Computed values

amorphous InGaZnO_x (In/Ga/Zn molar ratio 5/1/6), In atom (bonded to 6 O at 2.09 to 2.32 Å), pristine, quenched model 4 / r²SCAN (remark: such values missed their lab check, which had only other elements; a learned potential made the glass; the sign means little, as η is near 1) / ¹¹⁵In nuclear quadrupole coupling constant (C_Q): -91 MHz / asymmetry parameter of the nuclear quadrupole interaction: 0.98
the reaction TaI5(g) + 2 SiHCl3(g) + 9/2 H2(g) → TaSi2(s) + 6 HCl(g) + 5 HI(g) / ωB97M-V with measured sublimation enthalpies and rev-vdW-DF2's formation energy of the solid (remark: this method missed its lab check) / change in enthalpy on reaction, ΔH, at 298 K: 5.46 eV